α-cristobalite SiO2(101) surface with 4.9 single silanol groups per nm², band of the symmetric Ir-C stretch of CH bonded to two C and Ir (one mode per cell) at the reacting site after the step O-H* + Ir(MeCp)(chd) → O-Ir(chd)* + MeCpH (chd = 1,3-cyclohexadiene), computational cell 1.6 nm² in area by DFT (PBEsol) (remark: not checked against measurements; the product may have lower forms; rough, from few k-points) -> infrared intensity per cell, sum of the two in-plane polarizations 9.7 km/mol
hydrogen-terminated silicon (100)-(2×1) with one hydrogen atom at each end of every dimer, band of the bend of SiH bonded to three Si (4 modes per cell) at the reacting site after the step Si-H* + CoCp2 → Si-C5H5* + CoH(C5H5), computational cell 1.2 nm² in area by DFT (PBEsol) (remark: not checked against measurements; the product may have lower forms; rough, from few k-points) -> infrared intensity per cell, sum of the two in-plane polarizations 1000 km/mol
H-terminated Si0.5Ge0.5(100)-(2×1) (one H per dimer atom), band of the symmetric Hf-N stretch of N bonded to two C and Hf (mixed with the rock of CH3 bonded to N; symmetric N-C stretch of CH3 bonded to N; one mode per cell) at the reacting site after the step Si-H* + Hf(NMe2)4 → Si-Hf(NMe2)3* + HNMe2, computational cell 1.2 nm² in area by r²SCAN+rVV10 (remark: not checked against measurements; one random arrangement of the alloy; the product may have lower forms) -> IR intensity per cell from the dynamic dipole normal to the surface 2.8 km/mol
amorphous InGaZnO4 with a surface OH density of 6.9 nm⁻², band of the Ga-O stretch of OH bonded to Ga (mixed with the bend of OH bonded to two Zn; the lower in wavenumber of 2 such; 2 modes per cell) at the reacting site before the step O-H* + HfCl4 → O-HfCl3* + HCl, computational cell 1.2 nm² in area by DFT (PBEsol) (remark: not checked against measurements; one small patch, and a learned potential made the glass) -> IR intensity per cell from the dynamic dipole normal to the surface 30 km/mol
hydroxylated α-Al2O3(0001), with 15.3 bridging OH per nm², band of the bend of CH bonded to two C and Ru (mixed with the bend of OH bonded to two Al; the 5th highest in wavenumber of 5 such; 6 modes per cell) at the reacting site after the step O-H* + RuCp2 → O-Ru(C5H5)* + CpH, 1.4 nm² cell by DFT (PBEsol) (remark: not checked against measurements; the product may have lower forms; rough, from few k-points) -> infrared intensity per cell, sum of the two in-plane polarizations 360 km/mol
Ge(100)-(2×1), with one OH and one H on each dimer, and every OH on the same side of the row, band of the antisymmetric deformation of CH3 bonded to C (mixed with the scissor of CH2 bonded to C and N; 6 modes per cell) at the reacting site after the step O-H* + Hf(NEtMe)4 → O-Hf(NEtMe)3* + HNEtMe, 1.3 nm² cell by r²SCAN+rVV10 (remark: not checked against measurements; the product may have lower forms) -> IR intensity per cell from the dynamic dipole normal to the surface 10 km/mol
adsorbate-free Mo(110), band of the antisymmetric deformation of CH3 bonded to N (2 modes per cell) at the reacting site after the step NMe2* → NMe* + CH3* (earlier: NMe2 is adsorbed alone), computational cell 1.1 nm² in area by rev-vdW-DF2 (remark: not checked against measurements; the product may have lower forms) -> IR intensity per cell from the dynamic dipole normal to the surface 0.0 km/mol
adsorbate-free Ru(0001), band of the C-H stretch of CH bonded to two C and Co (5 modes per cell) at the reacting site after the step CoCp(CO)2 → Co(C5H5)(CO)* + CO*, computational cell 1.0 nm² in area by DFT (PBEsol) (remark: not checked against measurements; the product may have lower forms) -> IR intensity per cell from the dynamic dipole normal to the surface 0.3 km/mol
Ir(111), with a quarter layer of O in fcc hollows (2×2), band of the C-C stretch of CH bonded to two C and Pt (mixed with the bend of CH bonded to two C and Pt; the higher in wavenumber of 2 such; one mode per cell) at the reacting site after the step Pt(MeCp)Me3 → C9H15Pt* + H* (Pt(MeCp)Me3 dissociates at a C-H bond of the ring's methyl), 1.0 nm² cell by r²SCAN+rVV10 (remark: not checked against measurements; the product may have lower forms) -> IR intensity per cell from the dynamic dipole normal to the surface 2.5 km/mol
β-Si3N4(0001) with NH2 and NH coverages of 6.0 and 6.0 nm⁻², band of the rock of SiH3 bonded to N (mixed with the bend of NH bonded to two Si; one mode per cell) at the reacting site after the step N-H* + SiH3(NiPr2) → N-SiH3* + HNiPr2, computational cell 1.5 nm² in area by r²SCAN+rVV10 (remark: not checked against measurements; the product may have lower forms) -> IR intensity per cell from the dynamic dipole normal to the surface 1.6 km/mol
bare W(110), band of the C-O stretch of O bonded to C and W (mixed with the umbrella of CH3 bonded to C; the lower in wavenumber of 2 such; 2 modes per cell) at the reacting site after the step Ru(dmbd)(CO)3 → Ru(dmbd)(CO)2* + CO* (dmbd = 2,3-dimethylbutadiene), 1.1 nm² cell by rev-vdW-DF2 (remark: not checked against measurements; the product may have lower forms) -> IR intensity per cell from the dynamic dipole normal to the surface 5.6 km/mol
otherwise H-terminated Si0.25Ge0.75(001)-(2×1), band of the symmetric B-H stretch of BH2 bonded to two Si (one mode per cell) at the reacting site after the step B2H6(g) → BH3* + BH3(g) (at the two atoms of one dimer (bare Si and bare Si)), computational cell 2.5 nm² in area by r²SCAN+rVV10 (remark: not checked against measurements; the product may have lower forms) -> IR intensity per cell from the dynamic dipole normal to the surface 23 km/mol
hydroxylated m-HfO2(001) with 7.6 bridging OH/nm², band of the bend of OH bonded to two Hf (the highest in wavenumber of 5 such; 3 modes per cell) at the reacting site before the step O-H* + HfCl4 → O-HfCl3* + HCl, computational cell 1.1 nm² in area by rev-vdW-DF2 (remark: not checked against measurements) -> IR intensity per cell from the dynamic dipole normal to the surface 2.4 km/mol
adsorbate-free Al(111), band of the antisymmetric Si-C stretch of CH3 bonded to Si (mixed with the rock of CH3 bonded to Si; 2 modes per cell) at the reacting site before the step SiMe3* → SiMe2* + Me* (earlier: SiMe3(NMe2) dissociates at its bond to NMe2), computational cell 1.1 nm² in area by DFT (PBEsol) (remark: not checked against measurements) -> IR intensity per cell from the dynamic dipole normal to the surface 0.9 km/mol
bare GaN(10-10), band of the umbrella of CH3 bonded to N (mixed with the antisymmetric deformation of CH3 bonded to N; antisymmetric deformation of CH3 bonded to Si; the higher in wavenumber of 2 such; one mode per cell) at the reacting site after the step SiMe3(NMe2) → SiMe3* + NMe2*, computational cell 1.0 nm² in area by rev-vdW-DF2 (remark: not checked against measurements; the product may have lower forms) -> IR intensity per cell from the dynamic dipole normal to the surface 0.0 km/mol
θ-TaN(0001), with a full layer of NH in the places of the next N, band of the antisymmetric Ta-N stretch of NH bonded to three Ta (the lower in wavenumber of 2 such; 17 modes per cell), computational cell 0.9 nm² in area by rev-vdW-DF2 (remark: not checked against measurements; an idealized termination; less sure, as it couples to atoms that were held) -> IR intensity per cell from the dynamic dipole normal to the surface 0.0 km/mol